Simulation summary

We ran r2SCAN+U+rVV10 on CrF7Mn [C222_1] and found that its density is 3.93 g/cm³ and its energy above competing phases is 1 meV/atom.
When Ba3Ir2O12Y2 [Pn-3m] is calculated with r2SCAN, the density is 6.77 g/cm³, the energy above competing phases is 24 meV/atom and the cohesive energy is 5.71 eV/atom.
We ran r2SCAN on Al3Er3Ge2Ni [P-62m] and found that its density is 7.79 g/cm³, its energy above competing phases is -33 meV/atom and its states at Fermi level is 0.42 per eV per atom.
When Al2BaO5Pd [C2] is calculated with r2SCAN, the density is 4.81 g/cm³, the energy above competing phases is 67 meV/atom and the cohesive energy is 5.71 eV/atom.
Measurements on CeO2 (Fm-3m) find a density of 7.22 g/cm³. When ceria (cerium(IV) oxide) is calculated with r2SCAN, the density is 7.11 g/cm³, the energy above competing phases is -129 meV/atom and the cohesive energy is 6.94 eV/atom.
We ran r2SCAN on BiMnO5Si [C2/c] and found that its density is 6.47 g/cm³ and its cohesive energy is 5.25 eV/atom.
Experimentally, Sb2S3 (Pnma) has a density of 4.63 g/cm³ (stibnite, specific gravity of mineral) and a cohesive energy of 3.12 eV per atom (heats of formation). When stibnite (Sb2S3) [Pnma] is calculated with r2SCAN+rVV10, the density is 4.31 g/cm³ and the cohesive energy is 3.26 eV/atom.
When WRhP [Pnma] (no spin) is calculated with r2SCAN+rVV10, the density is 13.05 g/cm³, the cohesive energy is 6.36 eV/atom and the states at Fermi level is 0.284 per eV per atom.
When GaNbRh2 [I4/mmm] is calculated with PBEsol, the density is 10.56 g/cm³, the energy above competing phases is -16 meV/atom and the states at Fermi level is 0.40 per eV per atom.
We ran r2SCAN on Al8CuFe6Pd [P4/mmm] and found that its density is 5.92 g/cm³, its energy above competing phases is 25 meV/atom and its states at Fermi level is 0.32 per eV per atom.
When B4CeRu [P4/mmm] is calculated with r2SCAN, the density is 7.07 g/cm³, the cohesive energy is 6.40 eV/atom and the states at Fermi level is 0.439 per eV per atom.
When AlHf2O3 [P63/mmc] is calculated with r2SCAN, the density is 9.36 g/cm³, the energy above competing phases is 278 meV/atom, the cohesive energy is 6.84 eV/atom and the states at Fermi level is 0.44 per eV per atom.
When Ag2AlSn3Ge3 [Pmma] is calculated with r2SCAN, the density is 6.17 g/cm³, the energy above competing phases is 60 meV/atom, the cohesive energy is 3.38 eV/atom and the states at Fermi level is 0.14 per eV per atom.
When NiMnS2 [Pnnm] is calculated with r2SCAN+rVV10, the density is 4.83 g/cm³, the energy above competing phases is 23 meV/atom and the cohesive energy is 4.41 eV/atom.
We ran r2SCAN+rVV10 on MgTe3Zr [C2/m] and found that its density is 5.07 g/cm³ and its cohesive energy is 3.97 eV/atom.
We ran r2SCAN+rVV10 on BiSc2O5 [P1] and found that its density is 6.12 g/cm³, its energy above competing phases is 56 meV/atom and its cohesive energy is 5.98 eV/atom.
When YPaO4 [I41/amd] is calculated with r2SCAN, the density is 8.26 g/cm³, the energy above competing phases is -156 meV/atom and the cohesive energy is 7.66 eV/atom.
We ran r2SCAN+rVV10 on As2GeHf [R-3m] and found that its density is 8.15 g/cm³, its energy above competing phases is 205 meV/atom, its cohesive energy is 4.67 eV/atom and its states at Fermi level is 0.15 per eV per atom.
When Cu2Ge2Te3 [P1] is calculated with r2SCAN+rVV10, the density is 6.01 g/cm³, the energy above competing phases is 24 meV/atom, the cohesive energy is 3.49 eV/atom and the states at Fermi level is 0.06 per eV per atom.
When GeN2SSi [C2] is calculated with r2SCAN+rVV10, the density is 3.66 g/cm³ and the energy above competing phases is 64 meV/atom.
We ran r2SCAN+rVV10 on MnMoSb2 [P3m1] and found that its density is 7.20 g/cm³, its energy above competing phases is 62 meV/atom, its cohesive energy is 3.83 eV/atom and its states at Fermi level is 0.35 per eV per atom.
We ran r2SCAN on Mn2Al3 [P4132] and found that its density is 4.54 g/cm³, its energy above competing phases is 92 meV/atom, its cohesive energy is 3.65 eV/atom and its states at Fermi level is 0.42 per eV per atom.
We ran r2SCAN on Br3Cs4Si [P-42m] and found that its density is 3.47 g/cm³, its energy above competing phases is 43 meV/atom and its cohesive energy is 2.94 eV/atom.
We ran r2SCAN+rVV10 on MgTiCl4 [P2/c] and found that its density is 2.67 g/cm³ and its cohesive energy is 4.01 eV/atom.
We ran r2SCAN+rVV10 on NbSbSe4 [P3] and found that its density is 5.82 g/cm³, its energy above competing phases is 35 meV/atom, its cohesive energy is 4.00 eV/atom and its states at Fermi level is 0.22 per eV per atom.
We ran r2SCAN on AgO5RuTa [P2_1/c] and found that its density is 8.18 g/cm³, its energy above competing phases is 41 meV/atom, its cohesive energy is 5.72 eV/atom and its states at Fermi level is 0.07 per eV per atom.
When HfInTe5Y [P3m1] is calculated with r2SCAN+rVV10, the density is 6.25 g/cm³, the energy above competing phases is 65 meV/atom and the cohesive energy is 4.23 eV/atom.
We ran r2SCAN on O8ScV6 [I-42m] and found that its density is 5.17 g/cm³, its energy above competing phases is 88 meV/atom, its cohesive energy is 6.17 eV/atom and its states at Fermi level is 0.62 per eV per atom.
We ran r2SCAN on Nb3Ag5 [P4/mmm] and found that its density is 9.68 g/cm³, its energy above competing phases is 79 meV/atom, its cohesive energy is 4.13 eV/atom and its states at Fermi level is 0.51 per eV per atom.
When Cu2CdGeTeSe3 [Cm] is calculated with r2SCAN+rVV10, the density is 5.84 g/cm³, the energy above competing phases is 18 meV/atom and the cohesive energy is 3.36 eV/atom.
When LaAlSiS5 [P212121] is calculated with r2SCAN+rVV10, the density is 3.45 g/cm³, the energy above competing phases is 19 meV/atom and the cohesive energy is 5.01 eV/atom.
We ran r2SCAN on Sr7Ta4V2O21 [P1] and found that its density is 6.76 g/cm³, its energy above competing phases is 21 meV/atom and its cohesive energy is 6.57 eV/atom.